Compound & Symmetry & Method & ΔE$_f$ [eV/atom] & lab value \\
\hline
trigonal Cd$_2$HgCs$_3$Br$_9$ & P$\bar{3}$m1 & r2SCAN+rVV10 & -1.4 & - \\
tetragonal Ga$_2$AuPdCa & P4/nmm & r2SCAN & -0.7 & - \\
monoclinic CoRaF$_6$ & C2/m & r2SCAN+U & -2.8 & - \\
monoclinic ZnBa$_6$N$_2$ & C2/m & r2SCAN+rVV10 & -0.4 & - \\
Y2PS & P4/mmm & r2SCAN & -2.1 & - \\
rhombohedral NiNa$_4$F$_6$ & R$\bar{3}$c & r2SCAN+U & -2.8 & - \\
monoclinic Sn$_4$BiSe$_7$ & Cm & r2SCAN+rVV10 & -0.4 & - \\
triclinic C$_{16}$H$_{19}$N$_2$Sb & P$\bar{1}$ & r2SCAN+rVV10 & 0.0 & - \\
hexagonal Cu$_4$NiLa & P$\bar{6}$m2 & r2SCAN & -0.2 & Cu4NiLa (P6/mmm): formation enthalpy = -93.3 kJ/mol (298 K) \\
Mg3Rh2CuIn3 & P-62m & r2SCAN & -0.3 & - \\
BaFe(AsO4)2 & C2 & r2SCAN+U & -1.7 & - \\
tetragonal PbTl$_3$Sr$_4$ & I4/mmm & r2SCAN & -0.6 & - \\
Ce2Y2CI5 & C2/m & r2SCAN+rVV10 & -1.3 & - \\
trigonal TiPuBaO$_6$ & P$\bar{3}$1c & r2SCAN+U & -3.0 & - \\
monoclinic Zn$_2$Pd$_8$Mg & C2/m & r2SCAN & -0.4 & - \\
monoclinic PbLi$_2$GeSe$_2$S$_2$ & C2 & r2SCAN & -0.9 & - \\
rhombohedral IrAc$_2$K$_2$O$_7$ & R$\bar{3}$c & r2SCAN & -2.3 & - \\
hexagonal MgRbBr$_3$ & P6$_3$/mmc & r2SCAN+rVV10 & -1.8 & - \\
rhombohedral Mn$_7$PrO$_{12}$ & R$\bar{3}$ & r2SCAN+U & -2.3 & - \\
orthorhombic Al$_2$Ca$_2$BaGe$_2$ & Immm & r2SCAN & -0.6 & - \\
rhombohedral Al$_3$VSc$_2$ & R$\bar{3}$m & r2SCAN & -0.5 & - \\
monoclinic Sn$_2$Cu$_2$Y & P2$_1$/m & r2SCAN & -0.4 & - \\
hexagonal Sn$_6$Co$_6$Ti & P6/mmm & r2SCAN & 0.0 & - \\
monoclinic Pu$_2$CeRb$_3$O$_9$ & Cm & r2SCAN+U & -2.8 & - \\
cubic Cr$_2$MoW & Fm$\bar{3}$m & r2SCAN & 0.2 & - \\
monoclinic Ag$_2$LaF$_6$ & C2/m & r2SCAN & -2.6 & - \\
monoclinic V$_3$Th$_2$KO$_{12}$ & C2/c & r2SCAN & -3.1 & - \\
tetragonal InCuCa$_2$ & P4/mmm & r2SCAN & -0.3 & - \\
triclinic SnGaIn$_6$ & P$\bar{1}$ & r2SCAN & 0.0 & - \\
orthorhombic CdMgS$_2$ & Pna2$_1$ & r2SCAN & -1.2 & - \\
orthorhombic CoNb$_3$N & Cmcm & r2SCAN & -0.6 & - \\
hexagonal Ir$_3$Zr$_5$ & P6$_3$/mcm & r2SCAN & -0.8 & - \\